| Formula | Space group | Case | Functional | Remark | Result |
|---|---|---|---|---|---|
| hydrogen interstitial (H_i) in low-density amorphous InGaZnO₄, density 5.53 g/cc | - | mean over samples | HSE06 (relaxed in HSE06) + transition-state theory with r2SCAN prefactors | a learned potential made the glass; the activation energy is too high, to judge by measurements | log10 of the defect diffusivity in cm²/s, charge +1, 100 °C -18.7 |
| Ta₂N | P3̄1m, trigonal | vacancy-assisted beryllium migration, on Ta's site, paired with a vacancy of Ta, rich limits set by the pure elements or spontaneous vacancies, ignoring other compounds | PBEsol on r2SCAN geometries | the same calculation in r2SCAN missed its lab check; diffusion in real samples may be far faster | activation energy of diffusion with equilibrium vacancies, Ta-rich 5.70 eV; activation energy of diffusion with equilibrium vacancies, N-rich 4.11 eV |
| Ru(acac)2(CO)₂* → Ru(CH₃C(O)CHC(CH₂)O)(acac)(CO)₂* + H* on Ru(0001)/CH₃ (5.0 CH₃ per nm²) | - | 1.59 nm² cell, acac: acetylacetonate | harmonic transition-state theory on rev-vdW-DF2 | this method missed its lab check on clean surfaces' barriers; any barrier to entering the layer is left out; may be too fast, as any rise to the separated fragments isn't counted | log10 of the reactive sticking coefficient at 300 °C, neglecting site blocking by the layer 0.0 |
| clean Si(100)-p(2×2) with buckled dimers | - | one impact of a neutral 35 eV Ar atom, incident along the normal, aimed at a point 0.1 Å from the middle of the widest gap between the top atoms, on a line that passes 2.00 Å from Si 1.4 Å below the top and 0.10 Å from Si 2.7 Å below the top, slab at 0 K, at the moment of the greatest force on the projectile | r2SCAN molecular dynamics | the slab is thin for this impact; one trajectory, not a mean | projectile depth coordinate measured from the host's highest atom (positive into the solid) 1.43 Å |